Computed values

dimerized Si(100)-(2×1) with one terminal Si-F bond per dimer atom, etch step (*Ge)2(*SiF)SiF + HF(g) → (*Ge)(*SiF)SiF2 + *GeH (HF breaking the Si-Ge back bond; Ge in place of two of the site's Si neighbours), 1.18 nm² cell
functional: HSE06-D3(BJ)//r²SCAN+rVV10
remark: its k-points omit Γ, so the gap may be too wide
computed thin-slab bandgap (before the etch step, surface states included): 1.88 eV
highest occupied level of the slab relative to the vacuum level before reaction: -7.07 eV
lowest unoccupied level of the slab relative to the vacuum level before reaction: -5.19 eV
computed HOMO–LUMO gap of the thin slab at the transition state, including surface states: 1.72 eV
computed band gap of the thin slab with adsorbed products, including surface states: 1.98 eV

a-Si$_{3}$N$_{4}$ slab carrying 4.3 F and 4.3 NH per nm² of surface, etch step (*N)3SiF + COF2(g) → (*N)2SiF2 + *N(COF) (COF2 breaking the Si-N back bond), at the Si that starts bonded to F at 1.58, N at 1.73, N at 1.77 and N at 1.80 Å, whose 1.77 Å bond breaks, 1.16 nm² cell
functional: HSE06-D3(BJ)//r²SCAN+rVV10
remark: one patch of a glass that a learned potential made; one site of one small amorphous model; the surface is metastable, as it has a lower form
computed thin-slab bandgap (before the etch step, surface states included): 4.96 eV
highest occupied level of the slab relative to the vacuum level before reaction: -6.93 eV
lowest unoccupied level of the slab relative to the vacuum level before reaction: -1.96 eV
computed HOMO–LUMO gap of the thin slab at the transition state, including surface states: 5.09 eV

bare α-quartz SiO2(0001), closed by siloxane bridges, etch step (*O)4Si + HF(g) + H2O(g) → (*O)3SiF + *OH + H2O(g) (HF breaking the Si-O back bond, with H2O as the proton's relay), 1.44 nm² cell
functional: HSE06-D3(BJ)//r²SCAN+rVV10
remark: one edge is a state of the slab's back
computed thin-slab bandgap (before the etch step, surface states included): 7.71 eV
highest occupied level of the slab relative to the vacuum level before reaction: -9.71 eV
lowest unoccupied level of the slab relative to the vacuum level before reaction: -2.00 eV